First-principles data

Compound	Space group	Case	Functional	Remark	Result
MgScIr₄Ga₂	P4/mmm, No. 123	-	PBEsol	-	formation energy -0.62 eV/atom
LiMoOsAl(110)	F-43m, No. 216	10.6 Å film	r2SCAN	-	surface energy 2.47 J/m2
RuP3	P-1	(001) surface, 18.1 Å film	r2SCAN	-	mean distance to the nearest neighbour 2.221 Å; distance between the film's outermost nuclei 17.68 Å; shortest distance between two atoms 2.149 Å
CrNi5	P-62m	Al substituting for Ni (next to 3 Cr and 9 Ni), 1 in 30	r2SCAN	-	lattice constant a 4.320 Å; lattice constant c 4.076 Å; mean distance from the doped site to its 12 nearest neighbours 2.506 Å; change in volume per atom 0.698 %
Co₃Ag₂Cu₂(11-20)	R3m, No. 160	6.5 Å film	r2SCAN	-	magnetic moment 0.83 μB/atom
Au₂Ag₇Ga₂(110)	C2/m, No. 12	9.3 Å film	OFR2	doubtful: it includes the strain energy of another functional's geometry	surface energy 0.92 J/m2
RhPtPdSn	Pmmm, No. 47	V_Sn× defect, 32-atom cell, from the pure elements	HSE06	doubtful: it includes the strain energy of another functional's geometry	formation energy 4.26 eV
CrMnSe₄	P2/m, No. 10	free-standing 2D crystal, 2 layers	PBEsol+DMFT	-	largest lasting moment of a d shell in the paramagnet 3.055 μB; largest instantaneous moment of a d shell 3.306 μB
LaBr₃	-	film with its surfaces parallel to the (0001) planes, about 11 Å thick, with I for the outermost Br	LDA	-	ionization potential 6.27 eV
MgCd2Zn2S5	Cm	(010) surface, 7.9 Å film	PBEsol	-	calculated band gap 2.23 eV
TlCuTiTe₃(010)	P2₁/m, No. 11	3.9 Å film	HSEsol	-	calculated smallest direct gap 1.754 eV
SrCuO₂	Cmmm, No. 65	-	SevenNet-0 (machine-learned potential)	-	volume 13.6 Å³/atom
ordered AlAs₀.₅Sb₀.₅	P3m1, No. 156	V_As× defect (site 2 of 2), 32-atom cell, from the pure elements	PBEsol	-	formation energy 3.69 eV
MoIr₈	-	film with its surfaces parallel to the (100) planes, about 8 Å thick ({110} on the underlying cubic axes)	HSE06	-	calculated band gap 0.00 eV
PdTl₂F₅	P4/mmm, No. 123	V_F× defect (1-fold site), 32-atom cell, from the pure elements	SCAN+rVV10	doubtful: it includes the strain energy of another functional's geometry	formation energy 3.08 eV
SrIrIn₂(001)	Cmcm, No. 63	4.0 Å film	LDA	-	density of states within about 0.2 eV of the Fermi level 0.768 states/eV per atom
BaZrP₂(11-20)	R-3m, No. 166	9.8 Å film	r2SCAN	-	work function 3.35 eV
ordered K₀.₅Li₀.₅CuCl₂(001)	I222, No. 23	4.0 Å film	PBEsol	-	calculated smallest direct gap 3.001 eV
scheelite LiYF₄	-	-	PBEsol	doubtful	hole mass (harmonic mean over directions) 8.398 m_e
HfRhPtZn	I-4m2	Ga substituting for Pt, 1 in 8	r2SCAN	-	lattice constant a 4.100 Å; lattice constant c 7.407 Å; mean distance from the doped site to its 12 nearest neighbours 2.807 Å; change in volume per atom 0.145 %
Ti₂PdSi₂	P4/mbm, No. 127	-	HSE06	-	density of states within about 0.4 eV of the Fermi level 0.362 states/eV per atom
Pt4S3Se3Te2	Cm	-	r2SCAN+SOC	doubtful: it includes the strain energy of another functional's geometry	formation energy -0.39 eV/atom
ordered Ta₀.₅Nb₀.₅C	P-1, No. 2	Hᵢ× defect, 32-atom cell, from the pure elements	r2SCAN+SOC	doubtful: it includes the strain energy of another functional's geometry	formation energy 1.88 eV
NiAu₂	-	film with its surfaces parallel to the (001) planes, about 13 Å thick, with Pd for the outermost Au	HSE06	-	density of states within about 0.2 eV of the Fermi level 0.238 states/eV per atom; spin polarisation near the Fermi level -8.51 %; largest spin moment on one atom 0.999 μB